| crystal | system | method | remark | result |
|---|---|---|---|---|
| uncovered (100) face of Si0.5Ge0.5, reconstructed into asymmetric dimers with primitive (2×2) periodicity | surface Ge atom (bonded to 2 Si and Ge, and to Si of the adsorbate; 0.4 Å below the adsorbate-free surface's top heavy atom) beside reacted trisilylamine (split into SiH3 (on Ge) and H6NSi2 (on Si)), at a coverage of 0.82/nm² | HSE06 ΔSCF on r²SCAN+rVV10 geometries | its lab check passed, but had no case like this; one random arrangement of the alloy; a 3p hole stands in for the 3d one; other products may be lower | core-level Ge 3d5/2 binding energy (from the vacuum level of the adsorbate-free surface, calibrated to one measured line) 34.04 eV; core-level Ge 3d5/2 binding-energy shift (relative to the substrate's own line) 0.11 eV |
| H–Ge(100)(2×1) with one Ge–H bond per dimer atom | surface Ge atom (bonded to 3 Ge, and to Al of the adsorbate; 0.1 Å above the adsorbate-free surface's top heavy atom) beside the adsorbed product of the step Ge-H* + AlMe3 → Ge-AlMe2* + CH4, at a coverage of 0.78/nm² | HSE06 ΔSCF on r²SCAN+rVV10 geometries | its lab check passed, but had no case like this; a 3p hole stands in for the 3d one; the product may have lower forms | core-level Ge 3d5/2 binding energy (from the vacuum level of the adsorbate-free surface, calibrated to one measured line) 33.47 eV; core-level Ge 3d5/2 binding-energy shift (relative to the substrate's own line) -0.23 eV |
| OH- and H-passivated Si(100)-2×1 (one of each per dimer, OH lining one side of the row and H the other) | Ge atom (in Cl3Ge; bonded to 3 Cl, and to Si of the surface) of reacted GeCl4 (split into Cl3Ge (on Si) and Cl (on Si)), at a coverage of 0.85/nm² | r²SCAN ΔSCF on r²SCAN+rVV10 geometries | its lab check passed, but had no case like this; the surface is metastable, as it has a lower form; includes a rearrangement of the slab; a 3p hole stands in for the 3d one; other products may be lower | core-level Ge 3d5/2 binding energy (from the vacuum level of the adsorbate-free surface, calibrated to one measured line) 36.01 eV |